Calculations on Mg4Cd2TeSe5 (space group P1) (-2% uniaxial strain along [001]) with DFT-PBEsol yield a strain-induced change in total energy of 1.417 meV atom⁻¹ and a uniaxial stress (tension positive) of -0.793 GPa.
Calculations on 6H-carborundum (space group P6_3mc, No. 186) (+1% biaxial strain in the (10-10) plane) with PBEsol+D3(BJ) yield a strain-induced change in total energy of 3.424 meV atom⁻¹ and a mean in-plane stress σ∥ (positive = tensile) of 5.441 GPa.
With PET-MAD-S 1.6 (machine-learned potential), we obtain for Sr4As2ClBr (space group P2/m) (+1% biaxial strain in the (100) plane) a strain-induced change in total energy of 1.406 meV atom⁻¹ and a mean in-plane stress σ∥ (positive = tensile) of 0.727 GPa.
With PET-OMat-S+D3(BJ) (machine-learned potential), we obtain for ordered Ge0.5Si0.5O2 (space group I4_1md, No. 109) (+1% uniaxial strain along [110]) a strain-induced change in total energy of 0.522 meV atom⁻¹ and a uniaxial stress (tension positive) of 2.003 GPa.
With DFT (r2SCAN), we obtain for ordered Cd0.2Mg0.8O (space group I-4m2, No. 119) (+6.75% shear strain between [001] and [100]) a strain-induced change in total energy of 11.01 meV atom⁻¹ and a shear stress τ of 4.176 GPa.
Calculations on InAl3P3As (space group Pmm2, No. 25) (+1.5% biaxial strain in the (001) plane) with DFT (r2SCAN) yield a strain-induced change in total energy of 3.705 meV atom⁻¹ and a mean in-plane stress σ∥ (positive = tensile) of 1.746 GPa.
Calculations on Al3PAs2 (space group I-4m2, No. 119) (+1.6% biaxial strain in the (110) plane, other dimensions held) with PET-OMat-S+D3(BJ) (machine-learned potential) yield a strain-induced change in total energy of 5.840 meV atom⁻¹ and a mean in-plane stress σ∥ (positive = tensile) of 2.594 GPa.
Calculations on SnSi6C (space group P-42m, No. 111) (+2.4% biaxial strain in the (001) plane) with MS2 yield a strain-induced change in total energy of 11.90 meV atom⁻¹ and a mean in-plane stress σ∥ (positive = tensile) of 4.005 GPa.
With PET-OMAD-S (machine-learned potential), we obtain for V5Mo (space group P-3m1, No. 164) (+1.2% biaxial strain in the (0001) plane) a strain-induced change in total energy of 1.062 meV atom⁻¹ and a mean in-plane stress σ∥ (positive = tensile) of 1.097 GPa.
With optB86b-vdW, we obtain for KGeO6I (space group P312, No. 149) (+2.4% uniaxial strain along [1-100]) a strain-induced change in total energy of 3.461 meV atom⁻¹ and a uniaxial stress (tension positive) of 3.235 GPa.
Calculations on In3Al2P2As3 (space group R3m) (+0.5% biaxial strain in the (0001) plane) with GFN1-xTB (tight binding) yield a strain-induced change in total energy of 0.352 meV atom⁻¹ and a mean in-plane stress σ∥ (positive = tensile) of 0.482 GPa.
With DFT (r2SCAN), we obtain for CuHg2InTe4 (space group Cm, No. 8) (+1.2% biaxial strain in the (010) plane) a strain-induced change in total energy of 2.151 meV atom⁻¹ and a mean in-plane stress σ∥ (positive = tensile) of 0.873 GPa.
With DFT-PBEsol, we obtain for ordered Si0.5Sn0.5 (space group P-6m2, No. 187) (+1% biaxial strain in the (0001) plane) a strain-induced change in total energy of 2.408 meV atom⁻¹ and a mean in-plane stress σ∥ (positive = tensile) of 1.386 GPa.
Calculations on pyrite-type magnesium dioxide (-1% biaxial strain in the (001) plane) with DFT (r2SCAN) yield a strain-induced change in total energy of 2.109 meV atom⁻¹ and a mean in-plane stress σ∥ (positive = tensile) of -3.224 GPa.
With PET-MAD-S 1.6 (machine-learned potential), we obtain for TiSi2-type RuAl2 (-2% biaxial strain in the (001) plane) a strain-induced change in total energy of 12.15 meV atom⁻¹ and a mean in-plane stress σ∥ (positive = tensile) of -7.421 GPa.
With DFT (r2SCAN), we obtain for Cs2OsO2F4 (space group C2/m, No. 12) (-2.4% uniaxial strain along [001]) a strain-induced change in total energy of 0.830 meV atom⁻¹ and a uniaxial stress (tension positive) of -0.600 GPa.
Calculations on B2AsSb (space group P-4m2, No. 115) (+3% shear strain between [100] and [001]) with WC yield a strain-induced change in total energy of 5.219 meV atom⁻¹ and a shear stress τ of 3.440 GPa.
Calculations on ordered Ga0.8Al0.2Sb (space group Imm2, No. 44) (+4.5% shear strain between [001] and [010]) with MACE-MPA-0 (machine-learned potential) yield a strain-induced change in total energy of 6.690 meV atom⁻¹ and a shear stress τ of 1.591 GPa.
With DFT (LDA), we obtain for In2Al5P3As4 (space group R3m) (-3% uniaxial strain along [0001]) a strain-induced change in total energy of 8.381 meV atom⁻¹ and a uniaxial stress (tension positive) of -3.907 GPa.
With DFT (r2SCAN), we obtain for CaZrN2 (space group R-3m, No. 166) (+1% biaxial strain in the (0001) plane) a strain-induced change in total energy of 3.523 meV atom⁻¹ and a mean in-plane stress σ∥ (positive = tensile) of 4.258 GPa.
With CHGNet 0.3.0 (machine-learned potential), we obtain for ordered Sn0.25Si0.75 (space group R-3m, No. 166) (-1.5% biaxial strain in the (0001) plane) a strain-induced change in total energy of 2.329 meV atom⁻¹ and a mean in-plane stress σ∥ (positive = tensile) of -1.171 GPa.
Calculations on Cu2O (dicopper oxide) (space group Pn-3m, No. 224) (+1.5% uniaxial strain along [111]) with rigid-ion Morse (force field) yield a strain-induced change in total energy of 0.487 meV atom⁻¹ and a uniaxial stress (tension positive) of 0.795 GPa.
Calculations on Cs3Rb2CuSb2 (space group R-3m, No. 166) (+3% shear strain between [0001] and [11-20]) with DFT (r2SCAN) yield a strain-induced change in total energy of 0.533 meV atom⁻¹ and a shear stress τ of 0.130 GPa.
Calculations on Ca3GeO (space group Imma, No. 74) (+2.25% biaxial strain in the (001) plane, other dimensions held) with DFT (r2SCAN) yield a strain-induced change in total energy of 9.959 meV atom⁻¹ and a mean in-plane stress σ∥ (positive = tensile) of 3.217 GPa.